{"formula": "ordered Ge0.25Sn0.75O2", "sg": "Immm", "xc": "PBE", "remark": "doubtful", "mean high-frequency relative permittivity": 4.857, "mean long-wavelength refractive index": 2.204}
{"formula": "Sc2TaNbO8", "sg": "P2", "xc": "PBE", "calculated electronic band gap [eV]": 3.69}
{"formula": "CdSn5O6", "sg": "Pmm2", "case": "neutral Sn vacancy (site 3 of 3), 24-atom cell, from the pure elements", "xc": "r²SCAN+D3(BJ)", "E_form [eV]": 2.53}
{"formula": "Ag9InGaBi", "sg": "P3", "case": "neutral silver-site vacancy (next to 8 Ag, 1 Bi, 1 Ga and 2 In), 36 atoms per supercell", "xc": "PBE", "average outward movement of the atoms coordinating the defect site [Å]": -0.043, "maximum change in position of a host atom [Å]": 0.187}
{"formula": "Y2PtZn", "sg": "P4/mmm", "case": "(110) surface, d_slab = 10.1 Å", "xc": "PBE", "WF [eV]": 3.35}
{"formula": "rutile GeO2", "case": "(001) surface, d_slab = 5.8 Å", "xc": "HSE06@PBE", "EA [eV]": 5.55}
{"formula": "LiP5", "sg": "Pna2_1", "case": "(100) surface, d_slab = 5.2 Å", "xc": "PBE", "VBM depth below vacuum [eV]": 4.57}
{"formula": "L12 La3In", "sg": "Pm-3m", "case": "(111) surface, d_slab = 14.7 Å", "xc": "PBE", "WF [eV]": 3.03}
{"formula": "LiBeIrCu", "sg": "F-43m", "case": "(110) surface, d_slab = 5.9 Å", "xc": "r2SCAN", "remark": "doubtful: it includes the strain energy of another functional's geometry", "E_surf [J/m²]": 1.52}
{"formula": "Ti3Cr2N5", "sg": "C2/m", "xc": "PBE", "remark": "doubtful: the k-mesh, or the interpolation on it, may be too coarse", "average DOS within approximately ±0.4 eV of the Fermi level [states/eV per atom]": 0.388}
{"formula": "tetragonal HfO2", "case": "(100) surface, d_slab = 3.6 Å", "xc": "r2SCAN", "calculated electronic band gap [eV]": 4.48, "experimental value": "bulk HfO2 (phase not stated): band gap = 6.0 eV"}
{"formula": "ordered Sn0.25Si0.75S2", "sg": "C2", "xc": "r2SCAN", "remark": "doubtful: it includes the strain energy of another functional's geometry", "formation energy per atom [eV per atom]": -0.67}
{"formula": "Ga7P4Sb3", "sg": "R3", "xc": "PBE", "density [g/cm3]": 4.764, "nearest-neighbor distance averaged over all atoms [Å]": 2.452, "a [Å]": 10.84, "c [Å]": 10.04, "mean separation ⟨d⟩ between phosphorus and its 4 closest neighbors [Å]": 2.416}
{"formula": "Mg2Zn3CdSSe5", "sg": "P3m1", "xc": "PBE", "average electron effective mass [m_e]": 0.14}
{"formula": "FeCoNi", "sg": "I4mm", "case": "(100) surface, d_slab = 6.1 Å", "xc": "PBEsol", "nearest-neighbor distance averaged over all atoms [Å]": 2.371, "slab thickness between the outermost nuclei [Å]": 4.752, "shortest interatomic distance [Å]": 2.319}
{"formula": "Cd5SeTe4", "sg": "Cm", "xc": "TPSS", "average electron effective mass [m_e]": 0.08}